Si0.5Ge0.5(100) (2×1) reconstruction with one Cl on each atom of the dimers, etch step (*Si)2SiCl2 + Cl(g) → (*Si)SiCl3 + *Si• (Cl• breaking the Si-Si back bond; once the site has reacted with 1 Cl2), at a site where one Si atom starts bonded to Cl at 2.04, Cl at 2.06, Si at 2.33, Si at 2.34 Å, 1.22 nm² cell
functional: HSE06-D3(BJ)//r²SCAN+rVV10
remark: not checked against measurements; includes the strain of a crowded layer; its electronic state is in doubt; one random arrangement of the alloy; without the halogen atom's spin-orbit coupling
reaction energy relative to the separated reactants, at the most favorable site found: -2.45 eV